Simulation summary

| formula | system | method | remark | result |
|---|---|---|---|---|
| reaction BH3* + Br* → BH2* + HBr* on the Mo(111) surface | - | harmonic transition-state theory on rev-vdW-DF2 | this method missed its lab check on barriers; only an estimate, as no saddle converged | log10 k_fwd (s⁻¹ per site, unit coverages) at 200 °C -10.8; log10 k_fwd (s⁻¹ per site, unit coverages) at 300 °C -6.5; log10 k_fwd (s⁻¹ per site, unit coverages) at 400 °C -3.5; log10(k_rev/s⁻¹) at 300 °C, per site at unit coverages 12.0 |
| the reaction Ru(C2H5)Cp(CO)2* + O* → Ru(C2H4)Cp(CO)2* + OH* on Ru(0001) precovered with 5.0 O per nm² | 1.59 nm² cell | harmonic transition-state theory on optB88-vdW//rev-vdW-DF2 | the same calculation in rev-vdW-DF2 missed its lab check on clean surfaces' barriers; may be too fast, as any rise to the separated fragments isn't counted | log10 k_fwd (s⁻¹ per site, unit coverages) at 200 °C -4.7; log10 k_fwd (s⁻¹ per site, unit coverages) at 300 °C -1.8; log10 k_fwd (s⁻¹ per site, unit coverages) at 400 °C 0.3 |